With SCAN+rVV10, we obtain for Ra3Sr3S2O4 (space group P-1, No. 2) (remark: doubtful: the cell and its end members may not have kept one structure) an energy of mixing from RaSrS2 and RaSrO2 in the R-3m structure of 109.9 meV/atom.